Computed values

bare (0001)-oriented ruthenium surface, surface Ru atom (bonded to 9 Ru, and to Cl of the adsorbate; level with the adsorbate-free surface's top heavy atom; one of 11 alike) beside reacted SnCl4 (split into Sn (on Ru) and 4 × Cl (on Ru)), coverage 0.99 per nm² by r2SCAN on r2SCAN+rVV10 geometries (remark: other products may be lower) => Bader charge on Ru in the ground state 0.11 e, final-state Bader charge of Ru, including the core-hole charge -0.18 e, full span of initial-state Ru 3d5/2 XPS shifts within the set of like atoms (highest − lowest) 0.17 eV